DFT results

| Crystal | Symmetry | Case | Method | Remark | Result |
|---|---|---|---|---|---|
| cubic Sc₂O₃ | #206 | pair made of a substitutional magnesium impurity at the scandium site and a substitutional nitrogen impurity at the oxygen site, charge 0, on the Sc site with 6 O at 2.08 to 2.16 Å, atom: Sc with 1 N at 2.04 Å and 5 O at 2.05 to 2.13 Å, 2.0 Å from the defect | PBEsol ΔSCF on r2SCAN geometries | such values missed their lab check, which had only other elements | ΔEB(Sc 2p) relative to the same site in the perfect lattice -0.90 eV; Sc 2p XPS chemical shift vs. the mean of all scandium sites in the defect-free crystal -0.93 eV |
| 4H-SiC | P63mc | F on C's site next to Sc on Si's site, 4H polytype, charge 0, on the C site with 4 Si at 1.89 Å and the Si site with 4 C at 1.89 to 1.90 Å, atom: Sc with 1 F at 2.01 Å and 3 C at 2.11 to 2.12 Å, part of the defect | HSE06 ΔSCF on r2SCAN geometries | such values missed their lab check, which had only other elements | Sc 2p binding energy minus that of scandium substituting for silicon in charge state -1 1.05 eV |
| tetragonal SrTiO₃ | - | pair made of a substitutional scandium impurity at the titanium site and a substitutional scandium impurity at the titanium site, charge 0, atom: Sc with 6 O at 2.02 to 2.09 Å, part of the defect | r2SCAN ΔSCF | such values missed their lab check, which had only other elements | Sc 2p binding energy minus that of scandium substituting for titanium in charge state -1 0.01 eV; initial-state contribution to the Sc 2p core-level shift relative to substitutional Sc on the Ti site in charge state -1 0.01 eV; final-state contribution to the Sc 2p core-level shift relative to Sc on the Ti site in charge state -1 0.00 eV |
| wurtzite AlN | P63mc | Sc on Al's site next to Y on Al's site, charge 0, atom: Sc with 5 N at 2.03 to 2.82 Å, part of the defect | PBEsol ΔSCF on r2SCAN geometries | such values missed their lab check, which had only other elements | Sc 2p binding energy minus that of scandium substituting for aluminum in charge state 0 -0.16 eV |